PET-OMat-S+D3(BJ) (machine-learned potential) gives BiAu₂NaRb₃Sb (space group Pm) a formation energy referenced to the Pm phases of Rb₃NaAu₂Sb₂ and Rb₃NaAu₂Bi₂ of 3.190 meV/atom.
DFT-LDA predicts that a (112̄0)-oriented InZnAsSe surface (space group R3m) (4.2 Å thin film) has a theoretical Eg of 2.08 eV.